DFT results

HSE06 predicts that an O vacancy near the interface of SiO2 on Si3N4 (model 2) (3.2 Å into the amorphous SiO2 from interface 1, at a site bonded to 2 Si) (remark: one site in one model; this method missed its lab check) has a (+2/0) charge transition level above the VBM of amorphous Si3N4 of 0.09 eV, an E_CBM(a-Si3N4) − ε(+2/0) of 4.36 eV, a (+2/0) charge transition level above the VBM of amorphous SiO2 of 2.79 eV, an E_CBM(a-SiO2) − ε(+2/0) of 4.68 eV, a (0/-1) charge transition level above the VBM of amorphous Si3N4 of 4.03 eV and an E_CBM(a-Si3N4) − ε(0/-1) of 0.42 eV.